Computed values

formula & space group & case & theory & remark & result \\
\hline
HfSnGe2O8 & #10 & - & DFT (r2SCAN) & - & lattice constant a 4.616 Å; lattice constant b 3.046 Å; lattice constant c 9.229 Å; density 7.303 g/cm³; mean distance to the nearest neighbour 1.926 Å; β of the conventional cell 91.11 ° \\
PtPd2Mg & P4/mmm & - & WC & - & volume 15 Å³ per atom \\
Tl2PdCl3Br & Amm2 & - & vdW-DF3-opt2 & - & calculated band gap 0.6 eV \\
barium lanthanum gallium germanide BaLaGa2Ge2 & #164 & - & PET-OMat-S (machine-learned potential) & - & energy of formation -0.7 eV per atom \\
In-Al compound In2Al & #123 & - & AM05 & - & volume 23 Å³ per atom \\
MgHgC4N4S4 & I-4 & - & r²SCAN+SOC & - & calculated smallest direct gap 3.135 eV \\
LuCoC2 & Amm2 & +1.5% shear strain between [001] and [010] & r²SCAN+SOC & - & density of states within about 0.2 eV of the Fermi level 0.360 states/eV per atom; energy relative to the unstrained cell 1.188 meV/atom; shear stress 2.264 GPa \\
Rh3Mg2In & P-3m1 & - & DFT (r2SCAN) & - & volume 15 Å³ per atom \\
Ti3Pt3GeSi2 & #44 & - & DFT (r2SCAN) & - & volume 17 Å³ per atom \\
SiSn & #186 & - & GW (G₀W₀@r²SCAN) & - & calculated smallest direct gap 1.015 eV \\
zinc beryllium selenide ZnBeSe2 & #122 & - & DFT (r2SCAN) & - & highest zone-centre vibration of the computed cell 512.4 cm⁻¹ \\
sodium silver titanium sulfide Na2Ag2TiS4 & #21 & - & HSE12s+SOC & - & lowest optical phonon at the zone centre (negative if imaginary) -58.63 cm⁻¹ \\
molybdenum platinum sulfide MoPt2S6 & #12 & - & r²SCAN+rVV10 & - & density of states within about 0.2 eV of the Fermi level 0.156 states/eV per atom; spin polarisation near the Fermi level 91.46 %; largest spin moment on one atom 1.495 μB \\
Ti-Ru compound TiRu2 & #187 & - & DFT (r2SCAN) & - & volume 14 Å³ per atom \\
Ba2MnZn2As2O2 & #139 & -1% biaxial strain in the (001) plane & PBEsol+SOC & - & net moment 0.5 μB per atom \\
LiZn2AlO4 & I-42m & - & r²SCAN+D3(BJ)-ATM & doubtful: it includes the strain energy of another functional's geometry & energy of formation -2.3 eV per atom \\